First-principles data

compound & symmetry & case & functional & remark & result \\
\hline
B2 VRu & - & $\mathrm{Fe_{V}}$, substituted fraction x = 1/16 & GGA-PBEsol & - & average DOS within approximately ±0.4 eV of the Fermi level 1.375 states/eV per atom; spin polarisation near the Fermi level -8.68 %; net spin magnetic moment per cell 2.306 μB; maximum site-projected spin moment 2.698 μB \\
(110)-oriented K$_{3}$NbSe$_{2}$Te$_{2}$ surface & Fmm2 & 16.2 Å slab & r²SCAN & - & calculated smallest direct gap 1.643 eV \\
Pb$_{7}$S$_{6}$Te & R$\bar{3}$m & - & DFT-LDA & - & C13 47.68 GPa; C33 90.08 GPa; C44 55.69 GPa; polycrystalline Poisson's ratio ν (Hill average) 0.257 \\
MoCoNi$_{2}$ & Cmcm & - & EAM (force field) & doubtful: it relaxed to a cell whose proportions differ from the given one's by over 8% & average volume per atom 12.1 A^3/atom \\
CaTiP₂O₈ & C2/m & - & HSE & - & lattice parameter a 8.043 Å; lattice parameter b 5.218 Å; lattice parameter c 7.054 Å \\
Ti$_{4}$AlCNO & Imm2 & - & GGA-PBEsol & - & ΔE$_{f}$ -1.59 eV per atom \\
Ba$_{4}$In$_{2}$Te$_{3}$Se$_{5}$ & P1 & - & GGA-PBEsol & doubtful: the cell and its end members may not have kept one structure & ΔE$_{mix}$ vs. P21/m Ba$_{2}$InTe$_{4}$ and P21/m Ba$_{2}$InSe$_{4}$ 12.34 meV/atom \\
(001)-oriented Sr$_{2}$Ga$_{2}$Ge surface & C2/m & 10.5 Å slab & r2SCAN+D3(BJ)-ATM & - & average DOS within approximately ±0.2 eV of the Fermi level 0.404 states/eV per atom \\